First-principles data

Mo segregated at the Σ5 (310)[001] symmetric tilt grain boundary in fcc Ir, on an Ir site at a distance of 1.8 Å from the grain boundary plane, 1 solute atom per 0.94 nm² of boundary
functional: r2SCAN
remark: this method missed its lab check
solute segregation energy, referenced to a substitutional site in bulk Ir (negative values favour segregation): 0.23 eV

Cl at the Ir(111)/3C-SiC(111) coincidence interface with Si-terminated SiC, solute on the most compressed Ir site, one per 0.77 nm², 4:3 cell match, 30° rotation, SiC strain 1.9% and 1.9%
functional: r2SCAN
remark: not checked against measurements; an idealized interface, with no sites tried inside the SiC
solute segregation energy, referenced to a substitutional site in bulk Ir (negative values favour segregation): -0.17 eV

interfacial P in the Ir(111)/N-TiN(111) coincidence interface (N-terminated TiN), substituting for Ir 0.7 Å from the interface plane, one solute atom per 1.02 nm², matched at 16:13 surface cells, rotated by 13.9°, TiN strained by 0.8% and 0.8%
functional: r2SCAN
remark: not checked against measurements; an idealized interface, with no sites tried inside the TiN; the solute relaxes over 1 Å off that site
solute segregation energy, referenced to a substitutional site in bulk Ir (negative values favour segregation): -2.34 eV

F at the coincidence interface of Ir(111) with β-Si3N4(0001), most stable interstitial site, one solute atom per 1.60 nm², matched at 25:3 surface cells, rotated by 30°, Si3N4 strained by 3.2% and 3.2%
functional: r2SCAN
remark: not checked against measurements; an idealized interface, with no sites tried inside the Si3N4
solute segregation energy, referenced to a substitutional site in bulk Ir (negative values favour segregation): -4.21 eV